Computed values

With HSE06, we obtain for a neutral O monovacancy in ilmenite-type ZnSnO3 (μ_O at the O-rich limit) a ΔEf of 3.96 eV.

Calculations on a neutral Zn monovacancy in kesterite AgCuZnSnSe4 (μ_Zn at the Zn-rich limit) with r2SCAN yield a ΔEf of 2.01 eV.

With r²SCAN+rVV10, we obtain for a neutral Ag vacancy in AgIn3Sb2Te2 (space group P-4m2) (Ag-rich) a ΔEf of 0.37 eV.

Calculations on a neutral Mg monovacancy in rhombohedral Mg3Ga2Se6 (space group R3) (μ_Mg at the Mg-rich limit) with r²SCAN+rVV10 yield a ΔEf of 4.12 eV.

With r²SCAN+rVV10, we obtain for a neutral Ge monovacancy in trigonal BiGeTe3 (space group P-31m) (μ_Ge at the Ge-rich limit) a ΔEf of 1.66 eV.

Calculations on a neutral Cd monovacancy in tetragonal ordered CdTe0.5Se0.5 (space group P-4m2) (μ_Cd at the Cd-rich limit) with r²SCAN+rVV10 yield a ΔEf of 2.93 eV.

Calculations on a neutral N monovacancy in monoclinic ordered MgGe0.5Si0.5N2 (space group Pc) (μ_N at the N-rich limit) with r2SCAN yield a ΔEf of 4.48 eV.

Calculations on a neutral N monovacancy in monoclinic ScHf5N6 (space group C2/m) (μ_N at the N-rich limit) with r2SCAN yield a ΔEf of 3.73 eV.

Calculations on a neutral O monovacancy in monoclinic Na2HfO3 (space group C2/m) (μ_O at the O-rich limit) with r2SCAN yield a ΔEf of 7.03 eV.

Calculations on a neutral Cu vacancy in Na2Cu2ThS4 (space group C2/m) (Cu-rich) with r2SCAN yield a ΔEf of 0.54 eV.

Calculations on a neutral Co monovacancy in rhombohedral Y2Mn5Co12 (space group R-3m) (μ_Co at the Co-rich limit) with r2SCAN yield a ΔEf of 1.69 eV.

With r²SCAN+rVV10, we obtain for a neutral Sb monovacancy in monoclinic LaSbO4 (space group P21/c) (μ_Sb at the Sb-rich limit) a ΔEf of 7.60 eV.

With r²SCAN+rVV10, we obtain for a neutral Se vacancy in CsLuCdSe3 (space group Cmcm) (Se-rich) a ΔEf of 2.56 eV.

With r2SCAN, we obtain for a neutral Cu monovacancy in triclinic ordered CuIn0.5Al0.5Se0.5S1.5 (space group P1) (μ_Cu at the Cu-rich limit) a ΔEf of 0.56 eV.

With r2SCAN, we obtain for a neutral N monovacancy in orthorhombic Hf4CoN2 (space group Cmcm) (μ_N at the N-rich limit) a ΔEf of 4.29 eV.

With r2SCAN, we obtain for a neutral S monovacancy in triclinic Sr8Ga16S31 (space group P1) (μ_S at the S-rich limit) a ΔEf of 2.04 eV.

Calculations on a neutral O monovacancy in monoclinic Nb2O3 (space group C2/c) (μ_O at the O-rich limit) with r2SCAN yield a ΔEf of 5.44 eV.

With r2SCAN, we obtain for a neutral Mg monovacancy in β-NaFeO2-type MgSiN2 (μ_Mg at the Mg-rich limit) a ΔEf of 6.70 eV.

Calculations on a neutral Sr vacancy in SrMgAg (space group Pnma) (Sr-rich) with r2SCAN yield a ΔEf of 2.00 eV.

With r²SCAN+rVV10, we obtain for a neutral Te monovacancy in rhombohedral Ag3BiTe3 (space group R-3) (μ_Te at the Te-rich limit) a ΔEf of 1.76 eV.

Calculations on a neutral In monovacancy in rhombohedral Sc2In2S (space group R-3m) (μ_In at the In-rich limit) with r2SCAN yield a ΔEf of 1.81 eV.

With r²SCAN+U, we obtain for a neutral O vacancy in NiPt3O6 (space group Cmmm) (O-rich) a ΔEf of 2.34 eV.

With r²SCAN+U, we obtain for a neutral O monovacancy in orthorhombic Cs2MgSiO4 (space group Cmc21) (μ_O at the O-rich limit) a ΔEf of 6.31 eV.

Calculations on a neutral O monovacancy in tetragonal LaZnSbO (space group P4/nmm) (μ_O at the O-rich limit) with r2SCAN yield a ΔEf of 6.05 eV.